Formula  Symmetry  Functional  Mean atomic volume [Å^3/atom]
Zr3C2Cl2  P3m1  r2SCAN  17.2
GeWO4  C2/m  r2SCAN  10.2
Ra3PbO  R-3  r2SCAN  41.1
KW2N4  Pmm2  r2SCAN  14.9